Computed values

r2SCAN gives a Ga atom (bonded to 4 O; 3.51 Å from the defect) at interstitial H (charge -1; as H on metal; nearest metals In at 1.8 Å, In at 2.3 Å, Ga at 3.2 Å, Zn at 3.5 Å and Ga at 3.5 Å) in amorphous InGaZnO4 of low density (5.53 g/cm³) (remark: not checked against measurements; a learned potential made the glass; usually not the lowest form at this charge; without the cell's charged background, about 0.2 eV higher per unit of positive charge; with the core hole its sign may differ) an initial-state Ga 1s core-level binding energy shift relative to the Ga average in the defect-free film of 0.04 eV and a defect-induced initial-state shift in the Ga 1s binding energy of the same atom of -0.12 eV.